Computed values

## a-SiO2 with an areal fluorine density of 4.1×10¹⁴ cm⁻², ligand transfer F* + In(CH3)3 → CH3* + InF(CH3)2, which hands CH3 to a top Si atom (originally bonded to 3 O and 1 F), periodic surface cell, 1.45 nm² in area
r²SCAN+rVV10 results
remark: this method missed its lab check on barriers; one patch of a glass that a learned potential made; the surface is metastable, as it has a lower form
energy barrier from the adsorbed state: 1.29 eV
transition-state energy relative to the separated reactants: 0.58 eV
reverse activation energy from the adsorbed products: 1.27 eV
overall barrier including desorption (largest rise from any state to a later one): 1.29 eV